Calculated properties

gaseous GeH2(OMe)2, name: dimethoxygermane by binary-encounter-Bethe (BEB) theory on G0W0 levels//ωB97X-D3(BJ) (remark: not checked against measurements) → electron-impact ionization rate coefficient (Maxwellian electrons, kT = 2 eV) 2.1e-16 m³/s, electron-impact ionization rate coefficient (Maxwellian electrons, kT = 3 eV) 2e-15 m³/s, electron-impact ionization rate coefficient (Maxwellian electrons, kT = 5 eV) 1.5e-14 m³/s, electron-impact ionization rate coefficient (Maxwellian electrons, kT = 10 eV) 8.6e-14 m³/s
gaseous Al(acac)2, name: bis(acetylacetonato)aluminium by binary-encounter-Bethe (BEB) theory on G0W0 levels//ωB97X-D3(BJ) (remark: not checked against measurements) → electron-impact ionization rate coefficient (Maxwellian electrons, kT = 2 eV) 2.3e-15 m³/s, electron-impact ionization rate coefficient (Maxwellian electrons, kT = 3 eV) 1.1e-14 m³/s, electron-impact ionization rate coefficient (Maxwellian electrons, kT = 5 eV) 5.2e-14 m³/s, electron-impact ionization rate coefficient (Maxwellian electrons, kT = 10 eV) 2.4e-13 m³/s